First-principles data

Q: What does r2SCAN+D4 give for a 2D slab of ordered InTe0.5Se0.5 in Cm, #8 (4-layer)?
A: The hole mass (harmonic mean over directions) is 0.720 m_e.

Q: What does r2SCAN+D3(BJ) give for ordered Al0.125In0.125Ga0.75Te0.5Se0.5 in P1, #1?
A: The hole mass (harmonic mean over directions) is 0.276 m_e and the energy of mixing from InGa3Te2Se2 and AlGa3Te2Se2 in the Cm structure is -0.188 meV/atom.

Q: What does r2SCAN+D4 give for LiTlCl4 in C2/m, #12 (remark: doubtful)?
A: The hole mass (harmonic mean over directions) is 3.268 m_e.

Q: What does DFT-HSE06 give for ordered K0.5Rb0.5LiTe in P4mm, #99 (remark: doubtful)?
A: The hole mass (harmonic mean over directions) is 0.803 m_e.

Q: What does DFT-HSE06 give for CdAl4Sb2As2Se in Pm, #6?
A: The hole mass (harmonic mean over directions) is 0.265 m_e and the median energy of the optical transitions is 4.674 eV.

Q: What does mBEEF give for Na2CdGeO4 in I-4, #82?
A: The hole mass (harmonic mean over directions) is 3.090 m_e.

Q: What does MS2 give for CuAlSeTe in Cc?
A: The hole mass (harmonic mean over directions) is 0.358 m_e.

Task: estimate the DFT-HSE06 result for ordered Sr0.5Ca0.5Co2GaB in C2, #5 (remark: doubtful).
Answer: hole mass (harmonic mean over directions) 0.516 m_e

Task: estimate the r2SCAN+D3(BJ) result for ordered SnCd0.75Hg0.25Se2 in R3m, #160.
Answer: hole mass (harmonic mean over directions) 0.481 m_e and energy of mixing from SnHgSe2 and SnCdSe2 in the R3m structure 0.410 meV/atom

Q: What does r2SCAN+rVV10+SOC give for ordered GeS0.25Se0.5Te0.25 in Pm, #6?
A: The hole mass (harmonic mean over directions) is 1.038 m_e.

Task: estimate the rMS-RPBEl result for Cs4H3Br in Pmmm, #47 (remark: doubtful).
Answer: hole mass (harmonic mean over directions) 1.102 m_e

Task: estimate the DFT-PBEsol result for Pb2CdSe3 in P-3m1, #164.
Answer: hole mass (harmonic mean over directions) 0.299 m_e, shear modulus (Hill average) 23.68 GPa, Young's modulus (Hill average) 62.68 GPa, elastic constant C11 88.05 GPa and elastic constant C12 43.89 GPa

Q: What does DFT-HSE06 give for NaS in I4/mmm (remark: doubtful)?
A: The hole mass (harmonic mean over directions) is 1.045 m_e.

Q: What does DFT-r2SCAN give for Ba3Se2Po in P-3m1, #164?
A: The hole mass (harmonic mean over directions) is 0.560 m_e.

Q: What does r2SCAN+rVV10 give for Mn3PtS8 in R-3m?
A: The hole mass (harmonic mean over directions) is 1.456 m_e and the largest spin moment on one atom is 3.127 μB.

Q: What does DFT-r2SCAN give for CsRbLiSb in P21/m (remark: doubtful: two programs disagree under PBEsol)?
A: The hole mass (harmonic mean over directions) is 2.231 m_e.